Computed values

## low-cristobalite SiO₂(101) carrying 4.9 single silanol (≡Si–OH) sites per nm², etch step (*O)2(*S)SiF + HF(g) → (*O)2SiF2 + *SH (HF breaking the Si-S back bond; S in place of one of the site's O neighbours), supercell cross-section 1.63 nm²
transition-state theory on HSE06-D3(BJ)//r²SCAN+rVV10 with a CCSD(T) cluster correction results
remark: r2SCAN+rVV10 missed its lab check on barriers; a higher saddle may lie on the way
log10(r/s⁻¹) for barrier crossing per vacant site from the gas at 1 Torr and 250 °C: -9.1
log10(r/s⁻¹) for barrier crossing per vacant site from the gas at 1 Torr and 600 °C: -4.4
log10 k (k in s⁻¹, reaction from the adsorbed state, 25 °C): -18.4
log10 k (k in s⁻¹, reaction from the adsorbed state, 250 °C): -5.1
log10 k (k in s⁻¹, reaction from the adsorbed state, 600 °C): 2.0

## H-precovered 4H-SiC(0001) surface with bilayer steps, bare only where the reaction needs open sites, reaction SiH2Cl2(g) → SiHCl2* + H* (dissociative adsorption; SiHCl2 goes to the C atom and H to the Si atom) at an atom of a step's edge and the lower terrace's nearest (bare C and bare Si), periodic surface cell, 2.62 nm²
transition-state theory on RPBE//r²SCAN+rVV10 results
remark: r2SCAN+rVV10 missed its lab check on barriers; a barrierless path may exist; a lower path may exist
log10(rate/s⁻¹) per free site from the gas at 1 Torr, 1100 °C: -0.7
log10(rate/s⁻¹) per free site from the gas at 1 Torr, 1350 °C: -0.3
log10(rate/s⁻¹) per free site from the gas at 1 Torr, 1600 °C: 0.0